| crystal | system | theory | remark | result |
|---|---|---|---|---|
| molecule of O2 occupying an interstice of a low-density amorphous InGaZnO4 network (mass density 5.53 g/cm³) | at the edge of a void, where it stays an S = 1 O2 molecule at net charge 0, neither O attached to a metal atom | r2SCAN | a learned potential made the glass; not checked against measurements, and a related check on crystals missed; one site in one model; includes a lasting rearrangement of the glass | (0/−) defect level below the bottom of the conduction band -0.10 eV |
| V_O defect in amorphous In-Zn oxide, In/Zn = 1/1 | averaged over 3 sites with 2 In and 2 Zn around the O site | HSE06 | a learned potential made the glass; not checked against measurements; the RPA puts such levels lower in energy; leaves out sites that trap nothing; some of its traps are shallow in r2SCAN, and may ionise in a larger cell | +2/0 charge transition level below the conduction-band edge, without any site change between charge states -0.32 eV |
| interstitial O in amorphous In-Ga oxide (In:Ga = 3:1) | mean over sites | HSE06 (relaxed in HSE06) | a learned potential made the glass; not checked against measurements, and a related check on crystals missed | (0/−) defect level below the bottom of the conduction band 0.14 eV; (−/2−) defect level below the bottom of the conduction band 1.11 eV; (0/2−) defect level above the top of the valence band 1.69 eV; (0/−) defect level above the top of the valence band 2.19 eV; (−/2−) defect level above the top of the valence band 1.22 eV |
| interstitial O in amorphous In-Ga-Zn-O with an In:Ga:Zn atomic ratio of 1:3:6 | at a site where it rests at charge 0 as a peroxide ion, with O bonded to Ga at 1.92 Å, Zn at 2.13 Å, Zn at 2.19 Å, and O bonded to Zn at 2.08 Å, Ga at 2.08 Å | r2SCAN | a learned potential made the glass; not checked against measurements, and a related check on crystals missed; a single hole may be bound too weakly; one site in one model; a lower form of another sort isn't counted | (0/−) defect level below the bottom of the conduction band 0.81 eV; (0/−) defect level above the top of the valence band 0.58 eV |